{"compound": "Na3YCl6", "space_group": "R-3", "method": "hybrid DFT (HSE06)", "calculated band-gap energy [eV]": 6.8}
{"compound": "Ba2SrSn2Sb4 (barium strontium tin antimonide)", "space_group": "C2/m", "system": "(010) face, 10.7 Å film", "method": "hybrid DFT (HSE06)", "calculated band-gap energy [eV]": 0.3}
{"compound": "Y3Pd2Mg", "space_group": "P4/mmm", "method": "hybrid DFT (HSE06)", "calculated band-gap energy [eV]": 0.0}
{"compound": "Pb2SO4F2", "space_group": "C2/c", "method": "hybrid DFT (HSE06)", "calculated band-gap energy [eV]": 5.1}
{"compound": "YZn3 intermetallic", "system": "(001) film, about 10 Å thick, with Hg for the outermost Zn", "method": "hybrid DFT (HSE06)", "calculated band-gap energy [eV]": 0.0}
{"compound": "WMo2Si6", "space_group": "Fmmm", "system": "(001) surface, 13.6 Å film", "method": "DFT (r2SCAN)", "calculated band-gap energy [eV]": 0.0}
{"compound": "Nb2W2Mo3 intermetallic", "space_group": "C2/m", "system": "(001) face, 7.0 Å film", "method": "hybrid DFT (HSE06)", "calculated band-gap energy [eV]": 0.0}
{"compound": "MgSc2SnSi (magnesium scandium tin silicide)", "space_group": "Pmc21", "method": "hybrid DFT (HSE06)", "calculated band-gap energy [eV]": 0.0}
{"compound": "SrAs (strontium arsenide)", "space_group": "Immm", "system": "(100) face, 11.4 Å film", "method": "DFT-PBEsol", "calculated band-gap energy [eV]": 0.0}
{"compound": "Ba2CaReO6 (barium calcium rhenium oxide)", "space_group": "I4/m", "system": "(100) face, 5.9 Å film", "method": "hybrid DFT (HSE06)", "calculated band-gap energy [eV]": 0.0}
{"compound": "BaAg2SnS3Se", "space_group": "P1", "method": "SCAN0", "calculated band-gap energy [eV]": 2.0}
{"compound": "V2MnBr6 (vanadium manganese bromide)", "space_group": "C2/m", "system": "sheet, 2 layers", "method": "optB86b-vdW", "remark": "not the ground state", "calculated band-gap energy [eV]": 0.2}
{"compound": "ordered Sr0.2Ca0.8S", "space_group": "C2/m", "method": "mTASK", "calculated band-gap energy [eV]": 4.3}
{"compound": "Ca2GeS4", "space_group": "Fddd", "method": "rMS-RPBEl", "calculated band-gap energy [eV]": 2.5}
{"compound": "Zn3Sr3SiGe2", "space_group": "R32", "method": "hybrid DFT (HSE06)", "calculated band-gap energy [eV]": 0.0}
{"compound": "CaMgNbN3 (calcium magnesium niobium nitride)", "space_group": "C2", "method": "DFT-PBEsol", "calculated band-gap energy [eV]": 1.2}